Calculated properties

TiRu2Ni intermetallic (P4/mmm, tetragonal) by HSE03 → softest optical mode frequency at q = 0 (negative if unstable) 130.2 1/cm
Ag5Si (silver silicide) (P-62m, hexagonal) by SevenNet-l3i5 (machine-learned potential) → softest optical mode frequency at q = 0 (negative if unstable) 61.59 1/cm
Ba2TiGeO6 (Fm-3m, cubic) by rigid-ion Morse (force field) → softest optical mode frequency at q = 0 (negative if unstable) 139.6 1/cm
NaHS (I4/m), +2.4% biaxial strain in the (001) plane, other dimensions held by DFT (r2SCAN) → softest optical mode frequency at q = 0 (negative if unstable) 40.59 1/cm, mean electronic dielectric constant ε∞ 3.122, zero-frequency electronic refractive index (directional average) 1.767, refractive index difference ne − no -0.065
V3AgCu (I4mm) by DFT (PBEsol) → softest optical mode frequency at q = 0 (negative if unstable) 130.6 1/cm, basal-plane ρe-ph at room temperature 36.30 μΩ·cm, c-axis ρe-ph at room temperature 46.78 μΩ·cm, electron-phonon mass enhancement parameter λ 0.576, electron mean free path λ (300 K) 3.080 nm
LaSnN (lanthanum tin nitride) (P4/nmm, tetragonal) by DFT (PBEsol) → softest optical mode frequency at q = 0 (negative if unstable) 25.52 1/cm, c-axis ρe-ph at room temperature 654.6 μΩ·cm, electron mean free path λ (300 K) 2.089 nm
In3Ga2As5 (indium gallium arsenide) (R3m, rhombohedral) by DFT (PBEsol) → softest optical mode frequency at q = 0 (negative if unstable) 32.80 1/cm
wurtzite ZnSe (P63mc), +1% uniaxial strain along [11-20] by DFT (PBEsol) → softest optical mode frequency at q = 0 (negative if unstable) 54.82 1/cm